According to DFT-PBEsol, RbSO2F (P21/m) (-1% biaxial strain in the (001) plane) (remark: doubtful: the result may have an error that comes from the set-up or the analysis) has an electron effective mass of 1.61 m_e.
According to r²SCAN+D3(BJ)-ATM, TaNbO5 (P1) has a formation energy of -2.93 eV/atom.
According to r²SCAN+D3(BJ), NbW2ReS8 (Pmm2) (-2.4% biaxial strain in the (010) plane) has a longest distance from W to its first shell of neighbours of 2.407 Å and a strain normal to the (010) plane of 0.442 %.
According to DFT-PBEsol, B5N3Sb2 (R3m) has a volume of 10.3 Å³/atom.
At the MACE-MPA-0 (machine-learned potential) level, O6TeW (No. 123) shows an elastic constant C44 of 65.54 GPa, a Poisson's ratio (Hill average) of 0.228, a longitudinal speed of sound in a polycrystal of 7.275 km/s, a transverse speed of sound in a polycrystal of 4.319 km/s and an elastic Debye temperature of 588.0 K.
According to WC, Sr2HfSnO6 (strontium hafnium tin oxide) (No. 87) has a calculated smallest direct gap of 3.788 eV.
According to DFT-PBE, TiAl3 (P4/mmm) has a density of states within about 0.2 eV of the Fermi level of 0.771 states/eV per atom and a mean Fermi velocity of 4.073 10⁵ m/s.
According to DFT-r2SCAN, CdSc2SnO6 (cadmium scandium tin oxide) (No. 187) has a density of 5.251 g/cm³, a mean distance to the nearest neighbour of 2.042 Å, a lattice constant a of 3.526 Å, a lattice constant c of 12.25 Å and a mean distance from the Sc site to its 6 nearest neighbours of 2.241 Å.
According to HSE06@PBE, B2Be3O6 (No. 136) (uniaxially strained by -1% along [100]) has a calculated band gap of 9.60 eV.
At the AM05 level, Na (No. 225) shows a density of states within about 0.2 eV of the Fermi level of 0.462 states/eV per atom, a mean Fermi velocity of 10.57 10⁵ m/s, a Drude plasma energy (mean over directions) of 6.023 eV and a resistivity times mean free path, ρλ (mean over directions) of 13.97 10⁻¹⁶ Ω m². In experiments on Na (bcc, Im-3m), the plasma energy is 5.71 eV (optical).
According to DFT-r2SCAN, NiAuIn intermetallic (No. 156) has a density of states within about 0.4 eV of the Fermi level of 0.452 states/eV per atom.
According to DFT (LDA), CNbSiV (No. 160) has a density of states within about 0.2 eV of the Fermi level of 0.893 states/eV per atom and a mean Fermi velocity of 3.444 10⁵ m/s.